When the (110) face of cubic CaTiF6 in Fm-3m (outermost layer 2 F, subsurface CaTiF2) is calculated with DFT (r2SCAN), the occupied surface-state energy relative to the VBM is 1.01 eV, the offset of the empty surface band minimum below the bulk CBM is 0.30 eV and the isotropic part of the surface stress tensor (positive for tension) is 0.2 N/m.